Calculated properties

Calculations on a Zn atom (bonded to 3 O; to 4 O without the defect; 2.40 Å from the defect) at interstitial H (charge -1; as a hydroxyl; nearest metals Zn at 2.4 Å, Zn at 2.5 Å, Zn at 2.5 Å, Zn at 2.6 Å and Zn at 2.7 Å) in amorphous In-Zn mixed oxide with a molar In-to-Zn ratio of 1:5 with r2SCAN (remark: not checked against measurements; a learned potential made the glass; metals trap two of the electrons, and in HSE06 such forms are almost never as stable as charge +1; includes a lasting rearrangement of the glass; without the cell's charged background, about 0.2 eV higher per unit of positive charge; with the core hole its sign may differ) yield an initial-state Zn 1s binding-energy shift (relative to its element's mean in the defect-free film) of 1.06 eV and an initial-state Zn 1s binding-energy shift (relative to the same atom without the defect) of 1.35 eV. With PBE0-D3(BJ)//ωB97X-D3(BJ), we obtain for gaseous IrCl2Br⁺ (quartet, cation of: bromodichloroiridium) (remark: a ground state's spin is unsure) an electronic energy of the doublet relative to the quartet of 0.04 eV.